BN (boron nitride) (F-43m)
functional: HSE
computed energy band gap: 5.8 eV
expt.: band gap = 6.4 eV (zincblende, 300 K, indirect)